First-principles data

The (100) surface of AgB3O5 (space group Pna21) (ending in O over O and B, from the bulk band edges) was studied in DFT (r2SCAN), where its valence band maximum below the vacuum level equals 8.01 eV.
Within r²SCAN with HSE06 band edges, Cr_{Li} in NaCl-type lithium hydride (under the most favorable growth conditions for the defect) is found to have an energy of formation for net charge -1 with the electron chemical potential at the VBM of 6.18 eV.